- amorphous InGaZnO4, In atom (with a share of the trapped electrons; neighbours O at 2.12, 2.14, 2.27 and 2.44 Å; nearest metal In at 2.81 Å; 1.73 Å from the defect) at an O vacancy (charge 0; the missing O was bonded to 2 In and 1 Zn; nearest metals In at 1.7 Å, In at 2.0 Å, Zn at 2.6 Å, Ga at 3.4 Å and Ga at 3.7 Å): r2SCAN ΔSCF (remark: not checked against measurements; a learned potential made the glass) core-level In 3d binding-energy shift (relative to its element's mean in the defect-free film) -0.19 eV